DFT results

Calculations on Cl-doped amorphous In-Zn-O (one Cl_O, In:Zn = 1:5) (O site originally coordinated by three In atoms at 2.04, 2.08 and 2.13 Å) with DFT-HSE06 (remark: a learned potential made the glass; not checked against measurements; one site in one model; the ion has left its site, so it's more like an interstitial near a neutral vacancy) yield a transition level below conduction band (+1/-1) of -0.46 eV.

With DD-PBE0, we obtain for N on O's site in amorphous Ga-Zn oxide (Ga:Zn = 5:1) (at an O site originally bonded to Ga at 1.84 Å, Ga at 1.86 Å, Ga at 2.01 Å) (remark: a learned potential made the glass; not checked against measurements, and a related check on crystals missed; a single hole may be bound too weakly; one site in one model; may include the glass's own relaxation; includes a lasting rearrangement of the glass) a transition level below conduction band (+1/0) of 2.59 eV and a transition level above valence band (+1/0) of 2.29 eV.

With DFT-HSE06, we obtain for F-doped amorphous Ga-Zn-O (one F_O, Ga:Zn = 1:5) (O site originally coordinated by two Ga at 1.80 and 1.82 Å and one Zn at 1.96 Å) (remark: a learned potential made the glass; not checked against measurements; one site in one model; one of its charges may have a lower form; the ion has left its site, so it's more like an interstitial near a neutral vacancy; includes a lasting rearrangement of the glass) a transition level below conduction band (+1/-1) of -0.63 eV.

Calculations on interstitial H in amorphous In-Si-Zn oxide (In:Si:Zn = 3:1:2) (145-atom sample no. 3) with DFT-HSE06 (remark: a learned potential made the glass; not checked against measurements; the RPA puts such levels lower in energy) yield a transition level below conduction band (+1/-1, between each charge's most stable site, counting only the hydride at -1) of -0.56 eV and a transition level below conduction band (+1/-1, between each charge's most stable site) of -0.31 eV.

With HSE06 (relaxed in HSE06), we obtain for interstitial O in amorphous InGaZnO4 (cooled at 270 K/ps) (at a site where it rests at charge 0 as a peroxide ion, with O bonded to Zn at 2.01 Å, Zn at 2.05 Å, In at 2.34 Å, and O bonded to Zn at 2.06 Å, Ga at 2.14 Å) (remark: a learned potential made the glass; not checked against measurements, and a related check on crystals missed; one site in one model; a lower form of another sort isn't counted) a transition level below conduction band (-1/-2) of 1.53 eV and a transition level above valence band (-1/-2) of 0.94 eV.

Calculations on a hafnium-on-lithium substitution in LiNbO3-type LiTaO3 with DD-RSH-CAM (remark: spin-orbit coupling matters here, and is left out; less sure for a partly filled d or f shell) yield a transition level below conduction band (+3/+2) of 0.56 eV.

With HISS, we obtain for amorphous indium gallium zinc oxide (In:Ga:Zn = 1:2:1 in atomic ratio) with interstitial oxygen (site hosting a peroxide anion at net defect charge 0, cation–O distances 1.87 Å (Ga) and 2.22 Å (Zn) for one atom, 1.96 Å (Zn) and 2.15 Å (In) for the other) (remark: a learned potential made the glass; not checked against measurements, and a related check on crystals missed; one site in one model; includes a lasting rearrangement of the glass) a transition level below conduction band (0/-2) of 1.61 eV.

Calculations on H at an interstitial site in amorphous In-Si oxide (In:Si = 5:1 at. ratio) (155-atom supercell, sample 1) with DFT-r2SCAN (remark: a learned potential made the glass; not checked against measurements; the RPA puts such levels lower in energy) yield a transition level below conduction band (+1/-1, between each charge's most stable site, counting only the hydride at -1) of -1.04 eV.

Calculations on interstitial O in amorphous Ga-Zn oxide (Ga:Zn = 2:1) (at a site where it rests at charge 0 as a peroxide ion, with O bonded to Ga at 1.95 Å, Zn at 2.03 Å, Ga at 2.03 Å, and O bonded to Ga at 1.99 Å, Zn at 2.22 Å) with HISS (remark: a learned potential made the glass; not checked against measurements, and a related check on crystals missed; one site in one model; includes a lasting rearrangement of the glass) yield a transition level below conduction band (0/-2) of 2.30 eV and a transition level above valence band (0/-2) of 1.82 eV.

With DFT-r2SCAN, we obtain for interstitial O in amorphous Ga-Zn oxide (Ga:Zn = 1:2) (at a site where it rests at charge 0 as a peroxide ion, with O bonded to Zn at 1.97 Å, Ga at 2.21 Å, Zn at 2.24 Å, and O bonded to Zn at 1.93 Å, Zn at 2.00 Å) (remark: a learned potential made the glass; not checked against measurements, and a related check on crystals missed; a single hole may be bound too weakly; one site in one model; includes a lasting rearrangement of the glass; a lower form of another sort isn't counted; the holes would rather be in the valence band) a transition level below conduction band (-1/-2) of 1.77 eV and a transition level above valence band (-1/-2) of -0.21 eV.

Calculations on H_O in a-InWO (In:W = 14:1) (mean of the values at the individual sites) with DD-PBE0 (remark: a learned potential made the glass; not checked against measurements; single trapped electrons weren't searched, and may be lower in hybrids; some of its traps are shallow in r2SCAN, and may ionise in a larger cell; leaves out sites that trap nothing; at some sites another trap is over 1 eV lower) yield a transition level below conduction band (+1/-1) of -0.90 eV and a transition level below conduction band (+1/-1, after any downhill hop at each charge) of -0.98 eV.

With DD-PBE0, we obtain for H at an interstitial site in amorphous In-Sn oxide (In:Sn = 5:1 at. ratio) (mean of the samples) (remark: a learned potential made the glass; not checked against measurements) a transition level below conduction band (+1/-1, between each charge's most stable site, counting only the hydride at -1) of -1.19 eV.

With HSE06 (relaxed in HSE06), we obtain for an interstitial O2 molecule in amorphous In-Zn oxide (In:Zn = 1:2) (at a site beside a void where it rests at charge 0 as a triplet O2 molecule, with O bonded to Zn at 2.25 Å, Zn at 2.41 Å, and O bonded to no metal) (remark: a learned potential made the glass; not checked against measurements, and a related check on crystals missed; one site in one model; includes a lasting rearrangement of the glass) a transition level below conduction band (-1/-2) of 0.47 eV.

With DFT-r2SCAN, we obtain for interstitial H in amorphous In-Ga-Sn oxide (In:Ga:Sn = 4:1:1) (155-atom sample no. 5) (remark: a learned potential made the glass; not checked against measurements; the RPA puts such levels lower in energy; the trap may ionise in a larger cell) a transition level below conduction band (+1/-1, between each charge's most stable site) of -1.27 eV.

With DFT-HSE06, we obtain for V_O in amorphous In-Ga-Zn-O (In:Ga:Zn = 2:1:1 at. ratio) (site-averaged (3 sites), O site coordinated by 2 In + 1 Ga) (remark: a learned potential made the glass; not checked against measurements; the RPA puts such levels lower in energy; some of its traps are shallow in r2SCAN, and may ionise in a larger cell) a transition level below conduction band (+2/0) of -0.14 eV and a transition level below conduction band (+2/0, after any downhill hop at each charge) of -0.48 eV.

Calculations on amorphous indium tin zinc oxide (In:Sn:Zn = 1:1:1 in atomic ratio) with interstitial hydrogen (150-atom supercell, sample 2) with DFT-r2SCAN (remark: a learned potential made the glass; not checked against measurements; the RPA puts such levels lower in energy) yield a transition level below conduction band (+1/-1, between each charge's most stable site, counting only the hydride at -1) of -1.37 eV and a transition level below conduction band (+1/-1, between each charge's most stable site) of -0.88 eV.